DFT results

| Formula | Symmetry | Case | Method | Remark | Formation energy [eV per atom] |
|---|---|---|---|---|---|
| Sr2Cu2In2Se5S | #8 | - | DFT (PBEsol) | - | -0.90 |
| Sr4RuGaO8 | #65 | - | SevenNet-l3i5 (machine-learned potential) | not the ground state | -2.25 |
| YBiO2I2 | #99 | two-dimensional crystal, 1 layer | r²SCAN+D3(BJ) | - | -2.14 |
| TaCr5 | #65 | - | DFT (PBEsol) | - | 0.06 |
| Nb3WS8 | R-3m | - | rev-vdW-DF2 | - | -1.05 |
| Ti4AuC2As | #187 | - | DFT (r2SCAN) | - | -0.90 |
| FeMn2Co3Pt4 | #38 | - | DFT (PBEsol) | - | -0.01 |
| CaMgAl | P-62m | - | WC | doubtful: it includes the strain energy of another functional's geometry | -0.20 |
| Mo3WPt4 | #42 | - | DFT (r2SCAN) | - | -0.33 |
| Au6Ag5Sn | #12 | - | r²SCAN+SOC | doubtful: it includes the strain energy of another functional's geometry | -0.03 |
| Ca4MgNbO6 | #12 | - | DFT (r2SCAN) | - | -2.79 |
| FeCo3B4 | #6 | - | MS-B86bl | doubtful: it includes the strain energy of another functional's geometry | -0.34 |
| Mg3Y3CuGe2 | #189 | - | MS-PBEl | doubtful: it includes the strain energy of another functional's geometry | -0.61 |
| Zr8Cr2FePt | #21 | - | DFT (r2SCAN) | doubtful: it includes the strain energy of another functional's geometry | -0.09 |
| Cd3HgSSe3 | #38 | - | DFT (r2SCAN) | - | -0.62 |
| Mg8SeTe7 | #25 | - | optPBE-vdW | - | -0.98 |
| BiSbSe2Te | #160 | two-dimensional crystal, 1 layer | PET-OMAD-S+D3(BJ) (machine-learned potential) | - | -0.11 |
| InSn2Sb | #122 | - | hybrid DFT (HSE06) | doubtful: it includes the strain energy of another functional's geometry | 0.01 |
| Ti5RhPd4 | #123 | - | r²SCAN-L | doubtful: it includes the strain energy of another functional's geometry | -0.51 |
| MgCu2GeSe4 | I-42m | - | DFT (r2SCAN) | - | -0.58 |
| LaPd4Ge2 | P42/mnm | - | DFT (r2SCAN) | - | -0.76 |
| Cd2Mg5ZnTe8 | #38 | - | PET-OMat-S (machine-learned potential) | - | -0.72 |
| BiSb3Te6 | Imm2 | - | PET-OMAD-S (machine-learned potential) | - | -0.05 |
| Cs3Rb2AuBi2 | #166 | - | AM05 | doubtful: it includes the strain energy of another functional's geometry | -0.38 |